r²SCAN predicts that Al5 W1 (space group P-1, No. 2) has a lattice parameter a of 4.898 angstrom, a length of lattice vector b of 4.898 angstrom and a c of 9.181 angstrom.

r²SCAN gives a neutral zinc vacancy (VZn) in Al1 Ca4 Zn1 (space group P4/mmm, No. 123) (24-atom host supercell) a mean density of states in a window of roughly ±0.4 eV centred on EF of 0.747 states/eV per atom.

LDA gives the (0001) surface of Mg8Ag6Sn (space group R-3) (11.2 Å film) an E_vac − EF of 3.46 eV.

r²SCAN predicts that magnesium on the titanium site (Mg_Ti) (site 2 of 2) in C4 Ta1 Ti4 V3 (space group R3m, No. 160) (1 out of 8) has a mean density of states in a window of roughly ±0.4 eV centred on EF of 0.689 states/eV per atom.

HISS gives iron on the manganese site (FeMn) in cubic perovskite thallium manganese trichloride (space group Pm-3m, No. 221) (1 out of 6) a calculated gap between the highest occupied and lowest unoccupied levels of 5.090 eV, a total magnetization of the cell of 1 μB and a largest on-site spin moment of 4.594 μB.

SCAN gives Ga2 Ge1 N2 Si1 Sr4 (space group Pm, No. 6) (remark: doubtful: it includes the strain energy of another functional's geometry) a formation energy from the elements of -0.72 eV/atom.

TM predicts that CdHg4Zn3Te8 (space group Cmm2) has a calculated maximum gap around the Fermi energy of 0.268 eV and a calculated gap between the highest occupied and lowest unoccupied levels of 0.268 eV.

PBEsol predicts that Ag1 In2 Mn1 S2 Se2 (space group Fmm2, No. 42) has a cell volume per atom of 25.2 A^3/atom.

BLYP predicts that the Ca3 In2 Mg2 (001) surface (space group Immm, No. 71) (film thickness 10.5 Å) has an E_vac − EF of 1.31 eV.

PBEsol gives a neutral gold vacancy (VAu) (site 4 of 7) in Au14 In1 Pd1 (space group Amm2, No. 38) (32-atom host supercell) a mean density of states in a window of roughly ±0.4 eV centred on EF of 0.294 states/eV per atom.

TM gives silicon on the carbon site (SiC) in hexagonal tungsten monocarbide (12.5% Si substitution) a mean density of states in a window of roughly ±0.4 eV centred on EF of 0.195 states/eV per atom.

PBEsol predicts that YFe2Ga2C (space group P4/mmm) has a mean density of states in a window of roughly ±0.4 eV centred on EF of 0.660 states/eV per atom.

r²SCAN predicts that As1 In5 P4 (space group I-4, No. 82) has a hole eff. mass (directional harmonic avg.) of 0.141 m₀.

HSE06 gives the Co1 Hf1 Rh1 Sc1 (110) surface (space group F-43m, No. 216) (film thickness 4.5 Å) a mean density of states in a window of roughly ±0.2 eV centred on EF of 0.552 states/eV per atom, a spin polarisation near the Fermi level of -22.62 % and a largest on-site spin moment of 1.715 μB.

HSE06 predicts that the (110) face of vanadium(IV) oxide (VO2) (space group Cmcm, No. 63) (film thickness 14.0 Å) has a VBM depth below vacuum of 5.02 eV.

r²SCAN predicts that Co1 La8 Rh3 (space group R-3m, No. 166) has a lattice parameter a of 8.442 angstrom and a c of 18.40 angstrom.